[PBEsol+DMFT] hexagonal Pd3Ni (space group P6_3/mmc), (0001) slab, 4.4 Å film: calculated band gap = 0.00 eV
[HSEsol] trigonal Li2TeF6 (space group P-31m), (10-10) slab, 13.1 Å film: calculated band gap = 5.39 eV